## near-interfacial O_i defect in an a-Al2O3/a-InGa3Zn2O8 stack, site in a-InGa3Zn2O8 at 0.2 Å from interface no. 1, bound to 1 O in the +2 state and to 2 Ga plus 2 Zn in the -2 state
DFT (r2SCAN) results
remark: one site in one model; a metastable level in HSE06; the glass itself may hold the carrier; its depth differs with its charge; the same calculation in HSE06 missed its lab check
(-1/-2) charge transition level above the a-InGa3Zn2O8 VBM: 0.84 eV

## an O vacancy with added NH near the interface of amorphous HfO2 on amorphous InGa3Zn2O8, 0.7 Å into the amorphous InGa3Zn2O8 from interface 1
hybrid DFT (HSE06) results
remark: one site in one model; the glass itself may hold the carrier; the passivant doesn't stay bonded at the defect; includes a wider rearrangement of the stack; this method missed its lab check
(+5/0) charge transition level above the a-InGa3Zn2O8 VBM: 2.31 eV